First-principles data

compound  symmetry  system  theory  result  experimental value
monoclinic La7Ir5  C2/m  -  r²SCAN+rVV10  ρ_calc 9.80 g/cm^3; E_hull (compound itself excluded from the hull) 44 meV per atom; cohesion energy 6.30 eV per atom; N(E_F) 0.57 per eV per atom  -
triclinic Ba7PbLa16Cu4Pt4O40  P1  -  r²SCAN+U  ρ_calc 7.52 g/cm^3; E_hull (compound itself excluded from the hull) 15 meV per atom  -
Ti32C16N16S  Cm  no spin  r²SCAN  ρ_calc 5.09 g/cm^3; cohesion energy 6.81 eV per atom; N(E_F) 0.326 per eV per atom  -
LaMgI5  Cmcm  -  r²SCAN+rVV10  ρ_calc 4.99 g/cm^3; E_hull (compound itself excluded from the hull) 21 meV per atom; cohesion energy 3.42 eV per atom  -
orthorhombic YMgO  Cmce  -  r²SCAN  ρ_calc 3.41 g/cm^3; E_hull (compound itself excluded from the hull) 66 meV per atom; cohesion energy 5.02 eV per atom; N(E_F) 0.17 per eV per atom  -
In11TiMo12O48  P1  -  r²SCAN+U  ρ_calc 6.22 g/cm^3; E_hull (compound itself excluded from the hull) 16 meV per atom  -
orthorhombic Ca2BiCrO6  Cmc21  -  r²SCAN+rVV10  ρ_calc 5.08 g/cm^3; E_hull (compound itself excluded from the hull) -19 meV per atom; cohesion energy 5.26 eV per atom  -
Sr7GaRu8F48  P1  -  r²SCAN  ρ_calc 4.63 g/cm^3; E_hull (compound itself excluded from the hull) 37 meV per atom; cohesion energy 4.46 eV per atom; N(E_F) 0.27 per eV per atom  -
NaTl3Se4  P2/c  -  r²SCAN+rVV10  ρ_calc 7.69 g/cm^3; E_hull (compound itself excluded from the hull) 18 meV per atom; cohesion energy 2.88 eV per atom; N(E_F) 0.23 per eV per atom  -
monoclinic Mn4As3  C2/m  -  r²SCAN  ρ_calc 6.16 g/cm^3; E_hull (compound itself excluded from the hull) 23 meV per atom; cohesion energy 3.49 eV per atom; N(E_F) 0.28 per eV per atom  -
rhombohedral CrSiSe3  R-3  -  r²SCAN+rVV10  ρ_calc 4.78 g/cm^3; E_hull (compound itself excluded from the hull) -26 meV per atom; cohesion energy 4.00 eV per atom  -
orthorhombic TbAgAl2  Cmcm  -  r²SCAN  ρ_calc 6.75 g/cm^3; E_hull (compound itself excluded from the hull) 40 meV per atom; N(E_F) 0.40 per eV per atom  -
orthorhombic MnTeO3 (manganese(II) tellurite)  Pnma  -  r²SCAN+U  ρ_calc 5.83 g/cm^3; E_hull (compound itself excluded from the hull) 38 meV per atom  -
Sr2ZnTeO6  C2/m  -  r²SCAN  ρ_calc 6.13 g/cm^3; E_hull (compound itself excluded from the hull) 6 meV per atom; cohesion energy 4.67 eV per atom  -
tetragonal pentatungsten trisilicide  -  -  r²SCAN  ρ_calc 14.60 g/cm^3; E_hull (compound itself excluded from the hull) 21 meV per atom; cohesion energy 6.89 eV per atom; N(E_F) 0.46 per eV per atom  density 14.4 g/cm³ (298 K)
BiTeSe4  P2/m  -  r²SCAN+rVV10  ρ_calc 6.52 g/cm^3; E_hull (compound itself excluded from the hull) 96 meV per atom; cohesion energy 2.72 eV per atom; N(E_F) 0.51 per eV per atom  -